DFT results

- trigonal tantalum tungsten molybdenum nitride (Ta2WMo5N8) (P3m1), substitutional phosphorus on the nitrogen site (PN) (site 3 of 8), 12.5% P doping: optB88-vdW density of electronic states g(E) within roughly 0.4 eV on either side of the Fermi level 0.418 states/eV per atom